First-principles data

Calculations on interstitial titanium (Tiᵢ) diffusion in cubic Sc₂O₃ (path: the lowest for long-range travel, charge +2) with hybrid DFT (HSE06) (remark: the supercell may bias an open shell's anisotropy; not checked against measurements) yield a strain derivative of the migration barrier for biaxial strain in the (001) plane (tensile positive), minimum over orientations of -258 meV/%, a rate of change of the diffusion barrier with equibiaxial tensile strain in the (001) plane, highest value over orientations of 111 meV/%, a lower limit over orientations of the slope of hopping barrier versus tensile strain, uniaxial loading along [110] of -204 meV/% and a max. dE_m/dε over orientations (uniaxial stress ∥ [110], tensile ε > 0) of 109 meV/%.

Calculations on wurtzite ZnO:Sn with 4.17% cation-site substitution and 4.17% of cation sites vacant for charge compensation (stress-free, one Zn₄₄Sn₂O₄₈ SQS, homogeneous ferroelectric reversal along the path through the layered-hexagonal nonpolar reference) with DFT (LDA) (remark: not checked against measurements) yield a ΔEsw (switching barrier) of 72.4 meV per formula unit, an E_reversed − E_initial (dopants fixed in place) of 3.7 meV per formula unit and a spontaneous polarisation along c, taken as half the switched charge of 77.0 μC/cm².

Calculations on the reaction O-H* + O-VCl3* → (O)2VCl2* + HCl (later ligand exchange; following O-H* + VCl4 → O-VCl3* + HCl; the grafted V is bonded to one O and one OH of the surface) on OH-terminated amorphous SiO₂ (4.1 OH/nm²) (1.45 nm² supercell) with HSE06-D3(BJ)//r2SCAN+rVV10 with a ωB97M-V cluster correction (remark: r2SCAN+rVV10 missed its lab check on barriers; one patch of a glass that a learned potential made) yield a forward activation energy of 0.97 eV and a reverse activation barrier measured from the adsorbed final state of 0.65 eV.

With LDA on r2SCAN+rVV10 geometries, we obtain for a free-standing (111) film of 6 cation layers cut from polar orthorhombic (Pca21) HfO2 (polar axis c, with 1 × (OH⁻ added on the positive face and H⁺ added on the negative face), doped with 1 Si for Hf per 45 Å² cell, dopants in the outermost cation layer at the polarization's negative face) (remark: the same calculation in r2SCAN+rVV10 missed its lab check; includes a lasting rearrangement of the host) a ΔE_seg of Si from the film centre (favourable if < 0) of -1.327 eV per Si.

Calculations on the point defect Coᵢ in wurtzite AlN (P6₃mc, no. 186) (direction-averaged, q = -1, n_def = 1e20 cm⁻³, carrier-phonon scattering not included) with PBEsol (partly with r2SCAN force constants) + T-matrix and Boltzmann transport (remark: the same calculation in r2SCAN missed its lab check on dopants that give free carriers; the defect's scattering is probably a little low; from a small supercell, whose images affect the defect strongly) yield a LTC at 300 K with the defect modelled as massless and altering only the interatomic force constants of 176 W/m-K.

With DFT (LDA), we obtain for polar orthorhombic Hf₀.₅Zr₀.₅O₂ (No. 29) with 1.56% of the anions replaced by C and 1.56% of the O sites vacant to balance charge (cell relaxed to zero stress, single Hf₁₆Zr₁₆CO₆₂ SQS, all units switched together via the tetragonal structure) (remark: not checked against measurements) a ΔEsw (switching barrier) of 28.7 meV per formula unit, an E_reversed − E_initial (dopants fixed in place) of -0.5 meV per formula unit and a spontaneous polarisation along c, taken as half the switched charge of 49.4 μC/cm².

With TASK on r2SCAN+rVV10 geometries, we obtain for a polar o-phase (Pca21) Hf₀.₅Zr₀.₅O₂ (111) layer between two grounded Pt (111) contacts (6 cation planes thick, ordered alloy, fcc Pt strained to fit the film, abrupt single-domain model, polarization counted from cubic fluorite, with 1 O removed for each outermost cation at its top interface, at the bottom electrode) (remark: the same calculation in r2SCAN+rVV10 missed its lab check; an electrode reconstructed; includes any change in the interface's bonding) an n-type Schottky barrier for P away from the electrode relative to P toward it of -0.21 eV.

Calculations on a Co atom (in C11H10Co2O5; bonded to 4 C, and to Pt of the surface) of the adsorbed product of the step CCTBA → CO* + C11H10Co2O5* (CCTBA dissociates at its Co-C bond) on bare Pt(111) (coverage 0.94 per nm²) with r2SCAN ΔSCF on r2SCAN+rVV10 geometries (remark: its lab check passed, but had no case like this; the program warned about the relaxation's electronic state; its calibration, in a metal, may not carry over; the product may have lower forms; less sure for a transition metal in a compound) yield a Co 2p3/2 binding energy (referenced to the Fermi level, calibrated to one measured line) of 779.13 eV.

Calculations on the gas-phase reaction cyclo[CH2CH2CHCHCHCHCHCH] → cyclo[CCHCH2CHCHCHCHCH] + H2 with r2SCAN+rVV10//PBE0-D3(BJ) (remark: not checked against measurements; a species has a lower, rearranged form) yield an enthalpy change for the reaction at 298 K of 109.2 kJ mol⁻¹.

Calculations on the model's 2 O atoms bonded to two Hf, one Ga and one In in the amorphous HfO2 in a stack of non-crystalline HfO₂ layer over a non-crystalline InGa₃Zn₂O₈ underlayer with PBEsol on HSE06 geometries (remark: atoms' shifts narrowly missed their lab check; one small model of the interface) yield a ⟨ΔEB⟩ of O 1s (initial state, zero at the mean line inside the amorphous HfO₂) of 0.22 eV, a min ΔEB(O 1s, initial state) relative to the amorphous HfO₂ interior mean of -0.10 eV and a max. initial-state O 1s BE shift (vs. mean BE inside the a-HfO₂) of 0.55 eV.

Calculations on solute Ca atoms in CuAl₂ (I4/mcm, no. 140) (chemical potentials bounded by the elemental phases or spontaneous vacancy formation, competing compounds not considered) with PBEsol on r2SCAN geometries (remark: the same calculation in r2SCAN missed its lab check; this route is in doubt) yield a Q (V_Al mechanism, equilibrium, Cu-rich, from the most stable site) of 1.72 eV and an equilibrium activation energy Q for diffusion via Al vacancies in the Al-rich limit, measured from its lowest-energy site of 1.98 eV.

With DFT (r2SCAN), we obtain for an O atom (bonded to 1 In, 1 Ga and 1 Zn; 3.34 Å from the defect) at an O vacancy (charge 0; the missing O was bonded to 2 In, 1 Ga and 1 Zn; nearest metals Ga at 1.6 Å, In at 1.9 Å, Zn at 2.3 Å, In at 2.7 Å and Ga at 3.0 Å) in amorphous In-Ga-Zn oxide (In:Ga:Zn = 1:1:2) (remark: not checked against measurements; a learned potential made the glass; includes a lasting rearrangement of the glass; with the core hole its sign may differ) a ΔEB(O 1s, initial state) with respect to the pristine-film O average of -0.10 eV and an O 1s binding energy shift in the initial-state approximation, relative to the same atom without the defect of -0.04 eV.

With hybrid DFT (HSE06), we obtain for the point defect Fᵢ in cubic In₂O₃ (μ_tot(q = 0) = 1 μB, μ_tot(q = -1) = 0 μB) (remark: one vibration describes it poorly; from an extrapolated curve; such values missed their lab check) a Huang–Rhys factor on the q = 0 potential energy surface, starting from the q = -1 structure of 54.

Calculations on the reactant complex of the gas-phase ligand exchange AlH2Cl + BH3 → AlH3 + BH2Cl (singlet) with ωB97X-D3(BJ) yield a B-Cl internuclear distance for the bond formed in going from reactants to products of 3.66 Å and a Mayer bond order (MBO) of the B–Cl bond created during the reaction of 0.00.

With LAK on r2SCAN geometries, we obtain for an O atom (bonded to 2 Ga and 1 Zn; 2.80 Å from the defect) at an O vacancy (charge 0; the missing O was bonded to 3 Ga; nearest metals Ga at 1.5 Å, Ga at 1.6 Å, Ga at 2.2 Å, Ga at 3.1 Å and Zn at 3.5 Å) in amorphous Ga-Zn oxide (Ga:Zn = 5:1) (remark: such values missed their lab check; a learned potential made the glass) a C_Q (e²qQ/h) of ¹⁷O of 4.99 MHz.

With PBEsol on r2SCAN+rVV10 geometries, we obtain for the TiN/o-Hf₀.₅Zr₀.₅O₂/TiN stack in short circuit ((001)-oriented Pca2_1 film, Ti-terminated (111) electrodes) (8 cation planes (ordered alloy), rock-salt TiN under strain to fit the film, abrupt single-domain interfaces, polarization taken relative to cubic fluorite, Ta for the metal of the electrode's first plane at the top interface, polarized away from the top interface) (remark: not checked against measurements; the film became distorted at an interface; the reference film became distorted at an interface) a top-interface electron barrier change from the unmodified interface of 0.04 eV.

With BEEF-vdW on rev-vdW-DF2 geometries, we obtain for an ordered monolayer of the carboxylic acid C5H10O2 (R-COOH → RCOO* + H*, R = butyl, H* on a surface anion) on uncoated hexagonal La₂O₃ (0001) (4.99 × 10¹⁴ molecules/cm², 2 per cell) (remark: this kind of calculation missed its lab check; such changes were mostly too negative; includes a rearrangement of the surface) a work function change upon coating (vacuum level shift, no band bending) of -0.27 eV.

With ωB97M-V/SMD//B3LYP-D4, we obtain for the aqueous cleavage of the Si-H bond of Si-H at a corner of a ten-atom cage cut from silicon and capped with H, as on a (111) face (a cluster model of silicon) by HF2⁻ with NH4⁺ (direct mechanism with no adduct intermediate, 3 additional explicit waters, preformed etchant complex at 1 mol/L) (remark: this method missed its lab check) a ΔG‡ at 25 °C (maximum rise in G from the reactants or any prior minimum) of 125.2 kJ mol⁻¹ and a log10 k (Eyring, per bond, k in s⁻¹, 25 °C, 1 M preassociated etchant) of -9.1.

Calculations on an O atom (of a hydroxyl; neighbours Ga at 1.87 Å (which has 4 O), Ga at 1.98 Å (5 O); H at 0.983 Å; 0.98 Å from the defect) at interstitial H (charge +1; as a hydroxyl; nearest metals Ga at 2.4 Å, Ga at 2.5 Å, Ga at 2.8 Å, Ga at 3.0 Å and Ga at 3.1 Å) in amorphous Ga₂O₃ with HSE06 on r2SCAN geometries (remark: such values missed their lab check; a learned potential made the glass; includes a lasting rearrangement of the glass) yield a C_Q (e²qQ/h) of ¹⁷O of 6.62 MHz and a quadrupolar asymmetry parameter ηQ of 0.73.

With RPBE//rev-vdW-DF2, we obtain for iodine atom adsorbed on Ni/Si-terminated NiSi (111) at a CH₂CHCH₂ precoverage of 1.7 per nm² (supercell area of 1.16 nm²) (remark: the same calculation in rev-vdW-DF2 missed its lab check on clean surfaces) an Ead (negative = bound) of -2.38 eV and a change in adsorption energy relative to the clean surface (positive = weaker binding) of -0.05 eV.

Calculations on the C primary knock-on atom (PKA) in SiC (P6₃mc, no. 186) (4H, [0.01 0.04 -0.05 1] PKA from one of the symmetry-inequivalent sites, CN = 4 (Si), 192-atom box, 0 K, E_PKA = 67.5 eV, 69° off a NN direction, impact parameter b = 0.1 Å for Si at 3.1 Å downrange, single run) with DFT (r2SCAN) (remark: not checked against measurements) yield a highest potential energy of any trajectory frame, referenced to the ideal crystal of 51.58 eV.

With r2SCAN on HSE06 geometries, we obtain for the point defect Ir_Al in sapphire (Al₂O₃) (charge -3, spin 1/2, about C1 symmetry, nucleus: O with 3 Al at 1.78 to 1.88 Å, 2.55 Å from the atom with the most spin) (remark: this charge is never the stable one; in a test radical the isotropic part was over 25% off the all-electron value) a ¹⁷O hyperfine coupling (Axx + Ayy + Azz)/3 of -17.6 MHz and an anisotropic ¹⁷O hyperfine coupling constant b (A∥ = a + 2b) of -3.55 MHz.

With HSE06 ΔSCF on r2SCAN+rVV10 geometries, we obtain for a Mo atom (bonded to O and 4 Cl) of intact adsorbed MoOCl4 on bare Ge(100), with buckled dimers (p(2×2)) (coverage 0.78 per nm²) (remark: not checked against measurements; at best metastable, as a reacted form is lower; less sure, as electrons probably drifted into a level that the hole pulls down; less sure for a transition metal in a compound) a Mo 3d5/2 XPS chemical shift with respect to Mo bound to O and 4 Cl in gas-phase MoOCl₄ of -5.27 eV.

With DFT (r2SCAN), we obtain for gallium diffusing by the vacancy mechanism in Ni₂Al₃ (P3̄m1, no. 164) (on the Al sublattice, in a pair with one Al vacancy) (remark: not checked against measurements) a solute–vacancy binding enthalpy at 0 K (positive when the pair is bound) of 0.09 eV.